trigonal CaYCu2Ge2(11-20) surface in P-3m1, no. 164, 6.3-Å-thick slab by HSE06 => calculated band gap Eg 0.00 eV